{"formula": "SiO2 on InGaZnO4 (both amorphous, model 2)", "case": "Si atom (bonded to 1 H at 1.47 Å and 3 O at 1.61 to 1.64 Å; bonded to the added H; 3.4 Å into the amorphous SiO2 from the interface) at an O vacancy with added H (charge +1; 2.8 Å into the amorphous SiO2 from the interface) in a stack", "xc": "PBEsol ΔSCF on HSE06 geometries", "remark": "atoms' shifts narrowly missed their lab check; one small model of the interface; atoms move off their sites; the frozen core made Si's shifts 12% too large in test molecules", "silicon 2p binding energy minus its average over the interior of the amorphous SiO2 lacking the defect [eV]": -0.20, "Si 2p core-level shift in the initial-state approximation, relative to the average for atoms inside the amorphous SiO2 in the absence of the defect [eV]": 0.02, "core-hole screening part of the silicon 2p XPS peak shift from the mean position inside the defect-free amorphous SiO2 layer [eV]": -0.22}
{"formula": "silicon-I", "case": "nearest-neighbor Ga(Si)–Li(i) pair, charge 0, atom: Si with 3 Si at 2.35 to 2.38 Å, 1 Ga at 2.43 Å and 1 Li at 2.70 Å, 2.4 Å from the defect", "xc": "r2SCAN ΔSCF", "remark": "such values missed their lab check; one k-point can split like atoms by about 0.3 eV; the frozen core may make Si's shifts 10 to 20% too large", "Si 2p core-level binding energy shift from the defect-free crystal [eV]": -0.27, "Si 2p initial-state CLS vs. defect-free bulk [eV]": -0.23, "final-state contribution to the Si 2p core-level shift relative to the perfect crystal [eV]": -0.04}
{"formula": "SiO2 on the polar faces of 4H-SiC", "case": "Si atom (bonded to 3 C at 1.88 to 1.89 Å and 1 Si at 2.15 Å; bonded to the added Si; 5.7 Å into the 4H-SiC from the interface at the Si face (0001) of 4H-SiC) at Si on C's site (charge 0; 6.4 Å into the 4H-SiC from the interface at the Si face (0001) of 4H-SiC) in a stack", "xc": "r2SCAN ΔSCF on HSE06 geometries", "remark": "atoms' shifts narrowly missed their lab check; one small model of the interface; the frozen core made Si's shifts 12% too large in test molecules", "Si 2p CLS vs. the mean BE inside defect-free 4H-SiC [eV]": -0.71}
{"formula": "SiO2 on Si0.75Ge0.25(110) strained to Si", "case": "Si atom (bonded to 3 O at 1.63 to 1.64 Å and 1 Si at 2.38 Å; 1.4 Å from the defect's centre; 5.4 Å into the amorphous SiO2 from the interface) at an O vacancy (charge 0; 4.7 Å into the amorphous SiO2 from the interface) in a stack", "xc": "HSE06 ΔSCF", "remark": "atoms' shifts narrowly missed their lab check; one small model of the interface; the frozen core made Si's shifts 12% too large in test molecules", "Si 2p chemical shift relative to the same atom in the absence of the defect [eV]": -0.72}
{"formula": "4H-silicon carbide", "sg": "P6_3mc, hexagonal", "case": "nearest-neighbor O(i)–O(i) pair, 4H polytype, charge -2, atom: Si with 2 O at 1.63 to 1.77 Å and 3 C at 1.88 to 2.00 Å, 1.6 Å from the defect", "xc": "r2SCAN ΔSCF", "remark": "such values missed their lab check; the frozen core may make Si's shifts 10 to 20% too large", "ΔE_B(Si 2p) relative to the same site in the perfect lattice [eV]": -0.65, "Si 2p core-level shift with respect to the site-averaged pristine bulk value [eV]": -0.63, "initial-state component of the silicon 2p XPS chemical shift, referenced to the same crystallographic site in the defect-free host [eV]": -0.77, "final-state relaxation contribution to the Si 2p BE shift from the perfect-lattice value at the same site [eV]": 0.12}
{"formula": "HfO2/SiO2 on a (110)-oriented silicon substrate", "case": "Si atom (bonded to 3 O at 1.61 to 1.68 Å and 1 Si at 2.36 Å; 1.4 Å from the defect's centre; 1.3 Å into the amorphous SiO2 from the SiO2/HfO2 interface nearest the channel's upper face) at an O vacancy (charge 0; 1.6 Å into the amorphous SiO2 from the SiO2/HfO2 interface nearest the channel's upper face) in a stack", "xc": "PBEsol ΔSCF on HSE06 geometries", "remark": "atoms' shifts narrowly missed their lab check; one small model of the interface; the frozen core made Si's shifts 12% too large in test molecules", "Si 2p chemical shift relative to the same atom in the absence of the defect [eV]": -0.55, "Si 2p initial-state shift referenced to the same atom without the defect [eV]": -0.10, "ΔE_B^final(Si 2p), screening term only, vs. the same atom without the defect [eV]": -0.45}
{"formula": "(001)Si/SiO2 structure", "case": "Si atom (bonded to 4 O at 1.57 to 1.66 Å; bonded to the added O; 3.2 Å into the amorphous SiO2 from the interface) at a Si dangling bond (backed by three O) with added O (charge -1; 3.0 Å into the amorphous SiO2 from the interface) in a stack", "xc": "HSE06 ΔSCF", "remark": "atoms' shifts narrowly missed their lab check; one small model of the interface; a bond of the stack has broken; the frozen core made Si's shifts 12% too large in test molecules; includes this model's interface dipole", "ΔE_B(Si 2p) referenced to the mean E_B inside the Si without the defect [eV]": 2.50}
{"formula": "α-quartz silicon dioxide", "sg": "P3_221, trigonal", "case": "nearest-neighbor F(i)–H(i) pair, charge 0, atom: Si with 3 O at 1.60 to 1.62 Å and 1 F at 1.62 Å, 1.6 Å from the defect", "xc": "HSE06 ΔSCF on r2SCAN geometries", "remark": "such values missed their lab check; the frozen core may make Si's shifts 10 to 20% too large", "Si 2p core-level binding energy shift from the defect-free crystal [eV]": 0.19}